Relaxed structures from a DFT study of an adlayer of cod on Rh(100)

They can include metastable forms and reference structures, such as a clean host or a free molecule. Learned potentials proposed many of the starting structures, and made any amorphous part.

A slab (C32H48Rh80), relaxed in rev-vdW-DF2 with the first 48 atoms held:
160
Lattice="10.7803 0 0 0 10.7803 0 0 0 27.5" pbc="T T F"
Rh 0 0 6
Rh 2.695 0 6
Rh 5.39 0 6
Rh 8.085 0 6
Rh 0 2.695 6
Rh 2.695 2.695 6
Rh 5.39 2.695 6
Rh 8.085 2.695 6
Rh 0 5.39 6
Rh 2.695 5.39 6
Rh 5.39 5.39 6
Rh 8.085 5.39 6
Rh 0 8.085 6
Rh 2.695 8.085 6
Rh 5.39 8.085 6
Rh 8.085 8.085 6
Rh 1.347 1.347 7.906
Rh 4.043 1.347 7.906
Rh 6.738 1.347 7.906
Rh 9.433 1.347 7.906
Rh 1.347 4.043 7.906
Rh 4.043 4.043 7.906
Rh 6.738 4.043 7.906
Rh 9.433 4.043 7.906
Rh 1.347 6.738 7.906
Rh 4.043 6.738 7.906
Rh 6.738 6.738 7.906
Rh 9.433 6.738 7.906
Rh 1.347 9.433 7.906
Rh 4.043 9.433 7.906
Rh 6.738 9.433 7.906
Rh 9.433 9.433 7.906
Rh 0 0 9.811
Rh 2.695 0 9.811
Rh 5.39 0 9.811
Rh 8.085 0 9.811
Rh 0 2.695 9.811
Rh 2.695 2.695 9.811
Rh 5.39 2.695 9.811
Rh 8.085 2.695 9.811
Rh 0 5.39 9.811
Rh 2.695 5.39 9.811
Rh 5.39 5.39 9.811
Rh 8.085 5.39 9.811
Rh 0 8.085 9.811
Rh 2.695 8.085 9.811
Rh 5.39 8.085 9.811
Rh 8.085 8.085 9.811
Rh 1.361 1.346 11.742
Rh 4.03 1.342 11.745
Rh 9.44 1.349 11.731
Rh 6.733 1.35 11.725
Rh 1.341 4.045 11.725
Rh 4.053 4.047 11.729
Rh 6.755 4.046 11.746
Rh 9.42 4.045 11.749
Rh 1.365 6.734 11.746
Rh 4.03 6.735 11.749
Rh 6.731 6.735 11.725
Rh 9.443 6.734 11.729
Rh 1.343 9.43 11.725
Rh 4.05 9.431 11.731
Rh 6.751 9.435 11.742
Rh 9.42 9.438 11.745
Rh 5.386 0 13.533
Rh 10.776 0 13.533
Rh 0.016 2.695 13.547
Rh 5.411 2.698 13.536
Rh 0.003 5.387 13.541
Rh 5.393 5.393 13.541
Rh 0.021 8.083 13.536
Rh 5.406 8.085 13.547
Rh 8.066 0.047 13.631
Rh 2.711 2.729 13.587
Rh 8.109 2.669 13.621
Rh 2.687 5.353 13.642
Rh 8.077 5.427 13.642
Rh 2.719 8.111 13.621
Rh 8.101 8.051 13.587
Rh 2.676 10.733 13.631
C 2.877 3.256 15.617
C 8.267 7.525 15.617
C 8.104 0.658 15.675
C 8.221 2.128 15.665
C 2.824 4.727 15.674
C 8.213 6.053 15.674
C 2.832 8.652 15.665
C 2.714 10.122 15.675
H 10.373 2.385 15.821
H 4.983 8.396 15.821
H 9.068 0.188 15.938
H 4.214 1.574 15.863
H 5.016 3.161 15.91
H 3.828 5.139 15.883
H 9.218 5.641 15.883
H 10.406 7.619 15.909
H 9.604 9.206 15.863
H 3.678 10.593 15.938
H 7.289 2.605 16.008
H 1.944 2.796 15.989
H 7.334 7.984 15.989
H 1.899 8.176 16.008
C 4.104 2.605 16.227
C 9.494 8.175 16.226
H 6.038 0.65 16.291
H 1.381 0.957 16.253
H 0.76 5.011 16.281
H 6.15 5.77 16.281
H 6.772 9.823 16.253
H 0.647 10.13 16.291
C 9.446 2.692 16.367
H 9.428 3.79 16.36
H 4.039 6.991 16.36
C 4.056 8.089 16.367
C 6.966 0.095 16.513
C 1.575 10.686 16.513
H 7.196 4.382 16.618
C 1.775 5.3 16.616
C 7.165 5.48 16.616
H 1.806 6.398 16.618
H 9.832 1.11 17.803
C 9.572 2.182 17.832
C 4.036 2.57 17.775
C 9.426 8.21 17.775
C 4.182 8.599 17.832
H 4.442 9.671 17.803
C 7.274 0.153 18.04
C 1.883 10.627 18.04
H 4.747 1.813 18.135
H 3.03 2.221 18.051
H 1.646 3.723 18.102
C 1.98 4.774 18.07
C 7.37 6.006 18.07
H 7.036 7.057 18.102
H 8.42 8.559 18.051
H 10.138 8.967 18.135
H 2.865 0.319 18.191
H 8.256 10.462 18.19
H 10.416 2.706 18.311
H 5.026 8.075 18.311
C 4.303 3.882 18.433
C 9.693 6.898 18.433
H 1.148 0.484 18.559
C 8.318 2.374 18.634
C 3.395 4.859 18.567
C 8.786 5.922 18.567
C 2.928 8.406 18.634
H 6.539 10.296 18.559
C 7.302 1.503 18.695
H 1.311 5.334 18.742
H 6.701 5.447 18.742
C 1.912 9.277 18.695
H 5.317 4.045 18.806
H 10.708 6.735 18.806
H 9.104 4.995 19.049
H 3.714 5.786 19.049
H 8.216 3.307 19.191
H 2.826 7.474 19.191
H 6.441 1.773 19.314
H 1.051 9.007 19.314

A slab (C40H60Rh80), relaxed in rev-vdW-DF2 with the first 48 atoms held:
180
Lattice="10.7803 0 0 0 10.7803 0 0 0 27.5" pbc="T T F"
Rh 0 0 6
Rh 2.695 0 6
Rh 5.39 0 6
Rh 8.085 0 6
Rh 0 2.695 6
Rh 2.695 2.695 6
Rh 5.39 2.695 6
Rh 8.085 2.695 6
Rh 0 5.39 6
Rh 2.695 5.39 6
Rh 5.39 5.39 6
Rh 8.085 5.39 6
Rh 0 8.085 6
Rh 2.695 8.085 6
Rh 5.39 8.085 6
Rh 8.085 8.085 6
Rh 1.347 1.347 7.906
Rh 4.043 1.347 7.906
Rh 6.738 1.347 7.906
Rh 9.433 1.347 7.906
Rh 1.347 4.043 7.906
Rh 4.043 4.043 7.906
Rh 6.738 4.043 7.906
Rh 9.433 4.043 7.906
Rh 1.347 6.738 7.906
Rh 4.043 6.738 7.906
Rh 6.738 6.738 7.906
Rh 9.433 6.738 7.906
Rh 1.347 9.433 7.906
Rh 4.043 9.433 7.906
Rh 6.738 9.433 7.906
Rh 9.433 9.433 7.906
Rh 0 0 9.811
Rh 2.695 0 9.811
Rh 5.39 0 9.811
Rh 8.085 0 9.811
Rh 0 2.695 9.811
Rh 2.695 2.695 9.811
Rh 5.39 2.695 9.811
Rh 8.085 2.695 9.811
Rh 0 5.39 9.811
Rh 2.695 5.39 9.811
Rh 5.39 5.39 9.811
Rh 8.085 5.39 9.811
Rh 0 8.085 9.811
Rh 2.695 8.085 9.811
Rh 5.39 8.085 9.811
Rh 8.085 8.085 9.811
Rh 4.049 1.345 11.72
Rh 6.74 1.336 11.717
Rh 9.44 1.339 11.704
Rh 1.36 1.355 11.708
Rh 6.747 4.047 11.716
Rh 9.453 4.05 11.742
Rh 1.339 4.055 11.742
Rh 4.045 4.051 11.72
Rh 1.324 6.732 11.74
Rh 4.066 6.749 11.74
Rh 1.352 9.422 11.731
Rh 9.426 9.417 11.736
Rh 9.421 6.749 11.764
Rh 6.749 6.756 11.763
Rh 4.051 9.423 11.766
Rh 6.725 9.438 11.761
Rh 2.72 2.704 13.524
Rh 8.111 2.709 13.494
Rh 5.404 5.387 13.535
Rh 2.686 10.768 13.535
Rh 8.112 10.767 13.526
Rh 0.028 0.033 13.562
Rh 5.316 0.065 13.648
Rh 0.024 2.666 13.578
Rh 5.446 2.684 13.589
Rh 2.702 5.378 13.558
Rh 8.119 5.365 13.6
Rh 2.683 8.027 13.598
Rh 0.005 8.106 13.556
Rh 10.764 5.431 13.718
Rh 5.448 8.116 13.687
Rh 8.081 8.128 13.732
H 7.924 1.301 15.156
H 9.604 6.968 15.434
C 0.537 0.617 15.521
C 2.914 7.11 15.542
H 3.974 7.362 15.472
H 1.64 0.516 15.593
C 0.112 2.02 15.592
C 5.972 2.135 15.563
C 8.784 4.996 15.585
C 2.832 5.652 15.609
C 5.246 0.878 15.671
H 9.206 3.985 15.683
H 4.909 5.079 15.655
C 9.916 5.947 15.705
C 6.149 8.176 15.736
H 7.546 9.812 15.689
H 1.982 3.041 15.823
H 6.726 4.53 15.843
C 7.525 8.708 15.777
C 7.407 1.976 15.926
H 9.856 2.09 15.944
H 7.932 2.925 15.918
H 1.876 5.242 15.922
H 6.175 7.09 15.885
H 5.901 0.048 15.961
H 0.049 9.404 16.044
H 3.343 1.697 16.057
H 5.505 2.974 16.096
H 4.418 9.429 16.085
H 3.783 3.858 16.253
H 0.582 3.963 16.328
C 3.985 4.938 16.266
H 1.059 7.856 16.275
H 2.337 9.042 16.255
C 1.009 2.961 16.353
C 7.502 5.044 16.428
C 10.625 10.413 16.424
H 9.54 10.554 16.358
C 2.122 7.988 16.494
C 4.046 1.018 16.568
H 7.137 6.059 16.566
H 9.455 8.43 16.642
H 3.503 0.071 16.686
C 5.074 8.761 16.652
H 0.957 5.927 16.936
H 4.449 7.922 16.928
C 8.421 8.234 16.928
H 8.341 7.154 17.031
H 7.581 0.178 17.056
C 10.66 6.018 17.057
C 7.679 1.253 17.258
H 10.53 7.042 17.44
H 8.74 1.398 17.493
H 1.966 1.622 17.686
C 4.33 5.407 17.704
H 4.857 6.37 17.653
C 1.317 2.494 17.798
H 8.278 3.517 17.754
H 9.981 4.099 17.789
C 7.57 4.352 17.813
H 4.021 2.694 17.95
H 6.213 10.172 17.857
C 0.312 10.472 17.905
H 1.416 10.513 17.903
C 4.315 1.63 17.989
H 6.602 3.887 18.007
C 2.344 7.85 18.047
C 5.453 9.404 17.986
H 5.059 4.699 18.117
C 10.292 5.061 18.206
H 1.911 3.285 18.278
H 3.276 8.366 18.308
C 8.296 8.774 18.394
H 0.037 9.52 18.373
H 4.559 9.931 18.353
H 8.271 9.872 18.417
C 6.907 1.562 18.507
H 1.559 8.457 18.506
H 3.567 1.188 18.67
C 0.206 2.068 18.707
C 3.185 5.506 18.662
C 10.554 0.802 18.756
C 5.598 1.631 18.778
H 0.435 4.867 18.766
C 2.336 6.534 18.777
H 9.249 8.491 18.869
C 7.962 5.206 18.968
C 9.242 5.544 19.149
C 5.906 8.465 19.056
H 3.047 4.662 19.348
C 7.2 8.216 19.254
H 7.556 1.701 19.381
H 10.549 2.795 19.395
H 9.766 0.54 19.471
H 7.178 5.544 19.647
H 1.57 6.453 19.555
H 5.153 8.01 19.708
H 5.375 1.825 19.836
H 9.548 6.18 19.988
H 7.503 7.582 20.088

A slab (C40H60Rh80), relaxed in rev-vdW-DF2 with the first 48 atoms held:
180
Lattice="10.7803 0 0 0 10.7803 0 0 0 27.5" pbc="T T F"
Rh 0 0 6
Rh 2.695 0 6
Rh 5.39 0 6
Rh 8.085 0 6
Rh 0 2.695 6
Rh 2.695 2.695 6
Rh 5.39 2.695 6
Rh 8.085 2.695 6
Rh 0 5.39 6
Rh 2.695 5.39 6
Rh 5.39 5.39 6
Rh 8.085 5.39 6
Rh 0 8.085 6
Rh 2.695 8.085 6
Rh 5.39 8.085 6
Rh 8.085 8.085 6
Rh 1.347 1.347 7.906
Rh 4.043 1.347 7.906
Rh 6.738 1.347 7.906
Rh 9.433 1.347 7.906
Rh 1.347 4.043 7.906
Rh 4.043 4.043 7.906
Rh 6.738 4.043 7.906
Rh 9.433 4.043 7.906
Rh 1.347 6.738 7.906
Rh 4.043 6.738 7.906
Rh 6.738 6.738 7.906
Rh 9.433 6.738 7.906
Rh 1.347 9.433 7.906
Rh 4.043 9.433 7.906
Rh 6.738 9.433 7.906
Rh 9.433 9.433 7.906
Rh 0 0 9.811
Rh 2.695 0 9.811
Rh 5.39 0 9.811
Rh 8.085 0 9.811
Rh 0 2.695 9.811
Rh 2.695 2.695 9.811
Rh 5.39 2.695 9.811
Rh 8.085 2.695 9.811
Rh 0 5.39 9.811
Rh 2.695 5.39 9.811
Rh 5.39 5.39 9.811
Rh 8.085 5.39 9.811
Rh 0 8.085 9.811
Rh 2.695 8.085 9.811
Rh 5.39 8.085 9.811
Rh 8.085 8.085 9.811
Rh 4.06 1.33 11.746
Rh 6.735 1.321 11.741
Rh 1.358 1.356 11.735
Rh 4.036 4.042 11.734
Rh 6.754 4.032 11.734
Rh 1.345 6.742 11.728
Rh 4.02 6.736 11.712
Rh 6.725 6.735 11.715
Rh 9.434 6.743 11.717
Rh 1.323 9.449 11.747
Rh 4.027 9.443 11.715
Rh 6.738 9.436 11.711
Rh 9.421 1.354 11.76
Rh 9.437 4.034 11.762
Rh 1.36 4.072 11.751
Rh 9.452 9.459 11.755
Rh 2.69 0.029 13.539
Rh 2.706 2.719 13.536
Rh 5.42 2.678 13.545
Rh 8.07 5.38 13.538
Rh 5.393 8.048 13.503
Rh 2.658 8.099 13.507
Rh 8.078 8.073 13.5
Rh 8.096 10.762 13.547
Rh 0.047 2.699 13.575
Rh 5.34 5.398 13.559
Rh 10.772 5.452 13.574
Rh 0.015 0.07 13.726
Rh 8.03 2.64 13.72
Rh 2.716 5.472 13.742
Rh 10.771 8.133 13.653
Rh 5.426 10.71 13.755
H 8.606 5.617 15.488
C 10.6 6.449 15.521
H 4.948 8.456 15.46
C 4.758 9.556 15.492
C 0.211 2.283 15.612
C 5.886 2.815 15.571
C 4.77 5.644 15.58
H 6.527 6.93 15.553
H 9.986 2.71 15.715
H 6.036 3.885 15.685
H 0.82 6.077 15.733
C 3.417 6.21 15.724
H 3.362 7.309 15.664
C 10.53 7.89 15.726
H 2.943 10.734 15.652
C 0.204 0.825 15.766
C 7.229 2.267 15.766
H 3.818 3.063 15.795
C 5.903 10.311 15.812
H 7.302 1.191 15.885
H 4.645 4.623 15.919
H 9.497 8.257 15.859
H 1.357 4.044 15.979
H 2.776 9.028 16.008
H 8.029 9.971 16.019
H 1.203 0.468 16.052
H 4.275 1.429 16.113
H 7.05 8.541 16.138
H 9.868 4.603 16.242
C 9.519 5.634 16.155
C 6.029 6.207 16.228
C 3.455 9.871 16.153
H 5.699 0.461 16.337
H 8.957 0.716 16.341
H 2.191 2.529 16.329
C 4.599 2.454 16.29
H 6.747 5.382 16.314
C 1.228 3.047 16.415
H 8.122 4.046 16.386
C 7.074 9.604 16.407
H 0.954 9.447 16.625
H 9.827 10.016 16.635
C 9.906 0.319 16.704
C 7.992 3.053 16.804
H 1.607 7.826 16.783
C 0.682 8.406 16.811
H 8.986 2.636 16.936
H 1.655 5.719 16.954
C 2.747 5.696 17.003
H 3.015 4.644 17.127
H 8.708 7.207 17.371
H 5.08 7.674 17.424
C 9.005 6.157 17.514
C 5.847 6.909 17.577
H 3.666 0.567 17.707
C 3.528 10.26 17.655
C 4.55 2.828 17.795
H 8.096 5.608 17.774
H 6.776 7.443 17.792
C 0.872 3.184 17.93
H 4.851 3.881 17.876
C 7.042 9.834 17.932
H 10.57 3.367 18.02
H 2.513 10.11 18.049
H 7.274 0.12 18.093
H 3.497 2.795 18.099
H 6.706 4.144 18.135
H 3.242 7.513 18.117
C 9.99 0.717 18.223
C 7.401 3.298 18.221
H 1.36 4.087 18.321
C 3.079 6.442 18.331
C 0.118 8.362 18.264
H 9.904 8.838 18.255
H 9.448 1.662 18.358
H 7.882 9.277 18.382
C 9.947 6.069 18.666
C 4.484 9.643 18.656
C 1.26 2.013 18.78
C 5.36 2.022 18.76
H 8.239 3.651 18.848
C 5.492 6.116 18.789
C 5.819 9.517 18.773
H 9.412 10.752 18.785
C 0.54 0.892 18.884
C 6.672 2.217 18.944
H 2.174 6.391 18.944
H 0.762 9.022 18.861
C 10.777 7.06 19.003
C 4.22 5.912 19.139
H 9.908 5.171 19.291
H 4.855 1.256 19.351
H 2.191 2.086 19.352
H 6.3 5.74 19.424
H 0.904 0.098 19.542
H 3.951 9.285 19.546
H 7.21 1.62 19.687
H 6.115 9.072 19.731
H 0.585 6.958 19.92
H 3.986 5.332 20.038

A slab (C40H60Rh80), relaxed in rev-vdW-DF2 with the first 48 atoms held:
180
Lattice="10.7803 0 0 0 10.7803 0 0 0 27.5" pbc="T T F"
Rh 0 0 6
Rh 2.695 0 6
Rh 5.39 0 6
Rh 8.085 0 6
Rh 0 2.695 6
Rh 2.695 2.695 6
Rh 5.39 2.695 6
Rh 8.085 2.695 6
Rh 0 5.39 6
Rh 2.695 5.39 6
Rh 5.39 5.39 6
Rh 8.085 5.39 6
Rh 0 8.085 6
Rh 2.695 8.085 6
Rh 5.39 8.085 6
Rh 8.085 8.085 6
Rh 1.347 1.347 7.906
Rh 4.043 1.347 7.906
Rh 6.738 1.347 7.906
Rh 9.433 1.347 7.906
Rh 1.347 4.043 7.906
Rh 4.043 4.043 7.906
Rh 6.738 4.043 7.906
Rh 9.433 4.043 7.906
Rh 1.347 6.738 7.906
Rh 4.043 6.738 7.906
Rh 6.738 6.738 7.906
Rh 9.433 6.738 7.906
Rh 1.347 9.433 7.906
Rh 4.043 9.433 7.906
Rh 6.738 9.433 7.906
Rh 9.433 9.433 7.906
Rh 0 0 9.811
Rh 2.695 0 9.811
Rh 5.39 0 9.811
Rh 8.085 0 9.811
Rh 0 2.695 9.811
Rh 2.695 2.695 9.811
Rh 5.39 2.695 9.811
Rh 8.085 2.695 9.811
Rh 0 5.39 9.811
Rh 2.695 5.39 9.811
Rh 5.39 5.39 9.811
Rh 8.085 5.39 9.811
Rh 0 8.085 9.811
Rh 2.695 8.085 9.811
Rh 5.39 8.085 9.811
Rh 8.085 8.085 9.811
Rh 4.048 1.345 11.719
Rh 6.739 1.336 11.717
Rh 9.44 1.339 11.704
Rh 1.36 1.355 11.708
Rh 6.746 4.047 11.715
Rh 9.452 4.049 11.741
Rh 1.337 4.055 11.742
Rh 4.043 4.051 11.72
Rh 1.323 6.731 11.741
Rh 4.065 6.748 11.74
Rh 1.352 9.421 11.731
Rh 9.425 9.417 11.736
Rh 9.42 6.749 11.764
Rh 6.748 6.756 11.763
Rh 4.051 9.422 11.766
Rh 6.724 9.437 11.761
Rh 2.719 2.703 13.525
Rh 8.11 2.709 13.493
Rh 5.402 5.387 13.534
Rh 2.685 10.768 13.534
Rh 8.111 10.766 13.525
Rh 0.027 0.032 13.56
Rh 5.314 0.064 13.647
Rh 0.023 2.665 13.579
Rh 5.445 2.683 13.589
Rh 2.7 5.376 13.558
Rh 8.117 5.364 13.598
Rh 2.681 8.027 13.598
Rh 0.003 8.105 13.556
Rh 10.761 5.43 13.72
Rh 5.447 8.114 13.685
Rh 8.079 8.128 13.733
H 7.913 1.288 15.16
H 9.596 6.961 15.438
C 0.528 0.61 15.521
C 2.903 7.103 15.542
H 3.962 7.357 15.472
H 1.63 0.508 15.597
C 0.104 2.014 15.593
C 5.964 2.127 15.562
C 8.776 4.988 15.583
C 2.822 5.646 15.61
C 5.237 0.871 15.67
H 9.198 3.978 15.681
H 4.9 5.078 15.662
C 9.908 5.939 15.708
C 6.142 8.171 15.735
H 7.539 9.806 15.693
H 1.972 3.035 15.831
H 6.718 4.523 15.831
C 7.517 8.702 15.779
C 7.398 1.966 15.928
H 9.847 2.083 15.941
H 7.926 2.913 15.915
H 1.865 5.236 15.922
H 6.166 7.085 15.883
H 5.891 0.041 15.962
H 0.033 9.397 16.038
H 3.333 1.69 16.051
H 5.497 2.967 16.095
H 4.407 9.421 16.081
H 3.775 3.853 16.256
H 0.571 3.955 16.334
C 3.975 4.933 16.271
H 1.046 7.846 16.277
H 2.321 9.036 16.253
C 0.998 2.952 16.358
C 7.491 5.036 16.42
C 10.611 10.406 16.421
H 9.527 10.549 16.353
C 2.109 7.981 16.494
C 4.034 1.012 16.564
H 7.126 6.051 16.557
H 9.445 8.421 16.649
C 5.065 8.755 16.649
H 3.491 0.065 16.68
H 0.945 5.912 16.944
H 4.441 7.915 16.924
C 8.411 8.226 16.932
H 8.329 7.146 17.033
H 7.572 0.172 17.063
C 10.648 6.007 17.062
C 7.667 1.247 17.262
H 10.52 7.031 17.445
H 8.727 1.394 17.499
H 1.951 1.609 17.688
H 8.261 3.509 17.749
C 4.314 5.401 17.711
H 4.841 6.365 17.662
C 1.303 2.482 17.802
H 9.965 4.088 17.792
C 7.552 4.344 17.804
H 4.006 2.687 17.945
H 6.202 10.166 17.856
C 0.297 10.46 17.902
H 1.401 10.5 17.9
C 4.301 1.623 17.985
H 6.584 3.879 17.994
C 2.336 7.844 18.046
C 5.441 9.399 17.984
H 5.041 4.694 18.126
C 10.274 5.051 18.209
H 1.897 3.27 18.286
H 3.273 8.352 18.302
H 4.546 9.927 18.348
C 8.282 8.764 18.398
H 0.021 9.506 18.367
H 8.257 9.862 18.422
C 6.892 1.556 18.509
H 1.558 8.46 18.507
H 3.552 1.182 18.665
C 0.191 2.054 18.709
C 3.166 5.5 18.665
C 10.539 0.787 18.756
C 5.582 1.625 18.776
H 0.414 4.856 18.775
C 2.317 6.529 18.776
H 9.233 8.481 18.875
C 7.94 5.197 18.961
C 9.22 5.534 19.148
C 5.889 8.46 19.054
H 3.024 4.655 19.348
C 7.183 8.207 19.255
H 7.538 1.696 19.384
H 10.533 2.78 19.397
H 9.751 0.524 19.47
H 7.153 5.536 19.637
H 1.547 6.45 19.55
H 5.134 8.006 19.706
H 5.357 1.819 19.834
H 9.522 6.17 19.989
H 7.482 7.572 20.09

A slab (C40H60Rh80), relaxed in rev-vdW-DF2 with the first 48 atoms held:
180
Lattice="10.7803 0 0 0 10.7803 0 0 0 27.5" pbc="T T F"
Rh 0 0 6
Rh 2.695 0 6
Rh 5.39 0 6
Rh 8.085 0 6
Rh 0 2.695 6
Rh 2.695 2.695 6
Rh 5.39 2.695 6
Rh 8.085 2.695 6
Rh 0 5.39 6
Rh 2.695 5.39 6
Rh 5.39 5.39 6
Rh 8.085 5.39 6
Rh 0 8.085 6
Rh 2.695 8.085 6
Rh 5.39 8.085 6
Rh 8.085 8.085 6
Rh 1.347 1.347 7.906
Rh 4.043 1.347 7.906
Rh 6.738 1.347 7.906
Rh 9.433 1.347 7.906
Rh 1.347 4.043 7.906
Rh 4.043 4.043 7.906
Rh 6.738 4.043 7.906
Rh 9.433 4.043 7.906
Rh 1.347 6.738 7.906
Rh 4.043 6.738 7.906
Rh 6.738 6.738 7.906
Rh 9.433 6.738 7.906
Rh 1.347 9.433 7.906
Rh 4.043 9.433 7.906
Rh 6.738 9.433 7.906
Rh 9.433 9.433 7.906
Rh 0 0 9.811
Rh 2.695 0 9.811
Rh 5.39 0 9.811
Rh 8.085 0 9.811
Rh 0 2.695 9.811
Rh 2.695 2.695 9.811
Rh 5.39 2.695 9.811
Rh 8.085 2.695 9.811
Rh 0 5.39 9.811
Rh 2.695 5.39 9.811
Rh 5.39 5.39 9.811
Rh 8.085 5.39 9.811
Rh 0 8.085 9.811
Rh 2.695 8.085 9.811
Rh 5.39 8.085 9.811
Rh 8.085 8.085 9.811
Rh 1.341 1.349 11.711
Rh 4.046 1.342 11.704
Rh 9.465 1.347 11.736
Rh 6.747 1.365 11.725
Rh 4.056 4.046 11.713
Rh 9.429 4.046 11.749
Rh 1.312 4.058 11.738
Rh 9.416 6.751 11.74
Rh 1.335 9.419 11.71
Rh 4.045 9.41 11.711
Rh 6.741 9.423 11.731
Rh 9.456 9.454 11.747
Rh 6.744 4.065 11.768
Rh 1.328 6.717 11.753
Rh 4.049 6.739 11.754
Rh 6.69 6.749 11.788
Rh 2.719 0.008 13.476
Rh 8.103 0.038 13.535
Rh 0.016 2.707 13.545
Rh 2.707 2.696 13.493
Rh 5.4 2.696 13.533
Rh 2.666 8.062 13.521
Rh 8.068 8.117 13.541
Rh 10.77 8.091 13.54
Rh 5.385 10.76 13.533
Rh 8.14 2.669 13.628
Rh 2.685 5.336 13.568
Rh 8.079 5.474 13.604
Rh 5.319 5.339 13.692
Rh 10.691 5.415 13.729
Rh 5.284 8.166 13.779
Rh 0.088 10.777 13.793
H 3.646 1.285 15.387
C 7.924 0.628 15.522
H 6.856 0.81 15.579
C 8.49 1.965 15.641
C 3.06 5.129 15.627
C 8.429 5.848 15.637
H 3.396 9.015 15.596
H 2.239 10.416 15.563
C 5.055 10.429 15.579
C 4.512 5.301 15.706
H 4.767 6.371 15.732
C 4.489 9.079 15.715
C 1.153 10.228 15.661
C 0.402 0.631 15.802
H 9.551 2.051 15.84
H 7.865 4.926 15.794
C 9.885 5.706 15.769
H 0.694 2.784 15.858
H 6.734 3.071 15.925
H 2.727 4.124 15.939
H 1.269 6.282 15.862
H 2.753 7.182 15.893
H 7.575 9.397 15.896
H 5.225 1.734 15.953
H 10.305 6.696 16.003
H 6.84 7.24 15.986
H 6.043 10.332 16.018
C 4.454 0.952 16.072
H 2.137 1.855 16.099
H 0.125 8.358 16.118
H 9.241 9.78 16.144
H 10.222 0.483 16.287
C 1.069 1.86 16.328
C 2.282 6.257 16.258
H 8.478 7.855 16.296
C 8.235 10.166 16.328
H 10.032 3.683 16.407
C 7.821 6.986 16.414
C 7.631 2.828 16.513
C 0.86 9.052 16.564
H 4.997 3.47 16.711
H 8.144 3.757 16.722
H 6.272 4.702 16.728
H 1.778 8.477 16.683
C 5.198 4.544 16.815
H 0.671 4.624 16.79
C 10.357 4.66 16.764
H 4.801 7.354 16.997
C 4.946 8.437 17.021
H 6.02 8.604 17.123
H 2.981 0.317 17.442
C 3.849 0.985 17.485
H 6.444 1.448 17.645
H 3.455 2.002 17.635
C 2.233 6.324 17.821
H 10.14 9.937 17.799
C 7.885 10.2 17.844
C 0.792 1.947 17.852
C 7.16 2.249 17.858
C 7.647 6.711 17.945
H 6.801 10.358 17.912
H 10.477 2.007 17.966
C 0.323 9.454 17.955
H 7.319 5.67 18.075
H 1.297 6.829 18.09
H 3.192 9.142 18.105
H 1.202 2.904 18.189
H 8.778 4.423 18.233
C 9.823 4.763 18.228
H 3.041 6.981 18.152
H 8.066 9.19 18.225
C 4.819 4.951 18.271
H 6.821 7.332 18.315
C 4.251 8.933 18.328
H 6.596 3.038 18.375
H 4.834 6.048 18.357
H 0.107 8.521 18.492
C 2.354 5.052 18.599
C 4.647 0.599 18.687
C 8.535 0.411 18.764
C 1.3 0.892 18.811
C 8.198 1.705 18.779
H 10.366 4.017 18.822
C 3.521 4.428 18.794
C 8.846 6.952 18.812
H 5.628 4.598 18.931
C 9.85 6.077 18.932
C 1.136 10.341 18.855
H 4.254 8.089 19.039
H 1.458 4.646 19.067
C 4.832 10.107 19.055
H 5.065 1.393 19.311
H 3.548 3.51 19.39
H 8.879 7.876 19.395
H 9.282 0.053 19.478
H 8.67 2.38 19.499
H 1.925 1.303 19.613
H 10.678 6.299 19.611
H 1.636 9.832 19.688
H 5.423 9.897 19.954
